Calculated properties

According to r2SCAN+rVV10, a single Fe adatom at a densely packed step edge of Nb(110) (remark: this method missed its lab check on barriers; the adatom is metastable, as it's lower once it enters or rearranges the surface; the program warned about an electronic state; the slab's magnetism may be an artefact) has an activation energy for hopping down over the step edge, starting at the upper edge of 1.090 eV and a step-edge (Ehrlich–Schwoebel) barrier for interlayer hopping, descent saddle minus terrace saddle of 0.832 eV.